formula	symmetry	system	method	remark	result	experimental value
F$_{5}$InMg	Immm	-	r2SCAN	-	50th-percentile optical transition energy 13.85 eV	-
chalcopyrite copper aluminum disulfide	I$\bar{4}$2d	(001) plane strained biaxially by +1%	HSE06	-	calculated smallest direct gap 3.156 eV; reciprocal of the direction-averaged inverse hole effective mass 0.801 mₑ; strain-induced change in total energy 0.801 meV/atom; average of the two in-plane principal stresses (tension taken as positive) 0.658 GPa	unstrained CuAlS2 (I-42d): hole mass = 1.1 m_e (single crystal, heavy holes, topmost valence band V1, from exciton translation mass 1.0-1.3, exciton reflectivity analysis); unstrained CuAlS2 (chalcopyrite, I-42d): band gap = 3.5 eV (direct)
rock-salt potassium bromide	Fm$\bar{3}$m	+3% uniaxial strain parallel to [111]	PBEsol	-	ε$_{s}$ 5.4	unstrained KBr (B1, Fm-3m): static permittivity = 4.9 (10^2 to 10^10 Hz)
GeOTi$_{3}$	Pm$\bar{3}$m	-	TM	doubtful	average volume per atom 13.7 Å^3/atom	-
Cu$_{2}$MgO$_{6}$Zn$_{3}$	P31m	-	r2SCAN	-	stiffness matrix element C13 111.8 GPa; stiffness matrix element C33 220.5 GPa; stiffness matrix element C44 11.71 GPa; highest spin moment of any atom 0.649 Bohr magnetons; ν$_{H}$ 0.427; longitudinal sound velocity v$_{l}$ (polycrystalline) 5.733 km s⁻¹	-
Sm6TaO12	R-3	-	PBEsol	-	net magnetic moment μ 1.53 μ_B/atom	-
niobium dioxide (NbO$_{2}$)	I4$_{1}$/amd	-	LDA (VWN)	-	mean density of states in a window of roughly ±0.2 eV centred on E$_{F}$ 0.255 states/eV per atom	-
Cu$_{6}$HfSb	P4/mmm	-	rSCAN	-	mean density of states in a window of roughly ±0.2 eV centred on E$_{F}$ 0.328 states/eV per atom	-